Computed values

Compound & Space group & Functional & Remark & Enthalpy of formation [eV/atom] \\
\hline
AlGa3Te3Se & Cm & SOGGA11 & doubtful: it includes the strain energy of another functional's geometry & -0.41 \\